## Ti6Nb3NiPd2 (Cmmm), +2.25% shear strain between [100] and [001]
optB86b-vdW results
N(E) within ~0.4 eV of E_F: 1.068 states/eV per atom

## CuZn₆ (Fm-3m, #225)
hybrid DFT (HSE06) results
N(E) within ~0.2 eV of E_F: 0.240 states/eV per atom

## Br₆Ge₂Sn (C2/m, #12)
DD-RSH-CAM results
theoretical smallest direct gap: 3.137 eV

## CTiW (Cm, #8)
DFT (r2SCAN) results
N(E) within ~0.2 eV of E_F: 0.367 states/eV per atom

## GaIn₂Zr (I4/mmm, #139)
DFT (r2SCAN) results
E_f: -0.41 eV atom⁻¹

## Al₄CoNi (P2/m, #10)
DFT-PBEsol results
cell volume per atom: 12.8 A^3/atom

## LiS₂Y (P-3m1, #164)
DFT-PBEsol results
E_f: -1.85 eV atom⁻¹

## PbTi2O5 (Pmmn)
DSH results
theoretical energy gap: 4.78 eV

## AlGaN₄Sc₂ (I-4, #82)
PET-OMat-S (machine-learned potential) results
remark: without LO-TO splitting
highest optical phonon frequency at Γ: 628 1/cm

## As₃CdMgPPbSi (P1, #1)
TASK results
remark: doubtful
m_e*: 0.16 m_e

## Na6TePo2 (Immm)
DFT-PBEsol results
E_f: -0.80 eV atom⁻¹

## Cr₃IrZr₂ (R-3m, #166)
hybrid DFT (HSE06) results
N(E) within ~0.2 eV of E_F: 0.702 states/eV per atom

## NbSe₄Zr (P2/m, #10)
r²SCAN+rVV10 results
N(E) within ~0.4 eV of E_F: 0.442 states/eV per atom

## AsCa₂Cu₂Sb (Amm2, #38)
DFT-PBEsol results
N(E) within ~0.4 eV of E_F: 0.250 states/eV per atom

## LaNi4In (F-43m)
MACE-MPA-0 (machine-learned potential) results
E_f: -0.31 eV atom⁻¹

## Ba4SrO5 (I4/m), +3.38% shear strain between [110] and [001]
DFT (r2SCAN) results
E_strain: 2.696 meV atom⁻¹
shear stress σ_s: 1.250 GPa